First-principles data

H5As3O10 (P-1); r²SCAN+rVV10; elastic constant (C11): 108 GPa; elastic constant (C12): 3.5 GPa; elastic constant (C13): 26.5 GPa; elastic constant (C22): 68.6 GPa; elastic constant (C23): 17.2 GPa; elastic constant (C33): 49.7 GPa